Calculated properties

- LaRhC2 (Amm2): DFT-r2SCAN V$_{zz}$(La) -6.00 ×10²¹ V/m², La-site field-gradient asymmetry parameter 0.61, absolute value of eQV_zz/h at the lanthanum nucleus 29.9 MHz, highest NQR transition frequency for La 6.15 MHz, V$_{zz}$(Rh) 23.0 ×10²¹ V/m², Rh-site field-gradient asymmetry parameter 0.04
- K$_2$Cu$_2$ZrTe$_4$ (C222, No. 21): r2SCAN+SOC magnitude of the valence-band spin splitting 10 meV, coefficient α of the SOC-induced valence-band spin splitting 0.18 eV Å, conduction-band spin splitting 0.00 meV, conduction band spin splitting parameter α$_c$ 0.18 eV Å
- BiXeF9 (P-1): r2SCAN+rVV10 bulk-to-shear modulus ratio 1.77, longitudinal wave velocity 2.53 km/s, transverse speed of sound 1.44 km/s, Debye velocity 1.60 km/s, Debye temperature θ$_D$ 193 K, κ$_L$,min 0.50 W m⁻¹ K⁻¹
- Ba$_3$Y$_2$TcO$_9$ (P$\bar{3}$m1, No. 164): DFT-r2SCAN electron occupation of the 2p subshell per oxygen atom 5.0, occupied O 2p band centre relative to E$_F$ -2.97 eV